Simulation summary

When MgCN2 [R-3m, No. 166] is calculated with HSE06 hybrid DFT, the theoretical Eg (direct) is 5.92 eV.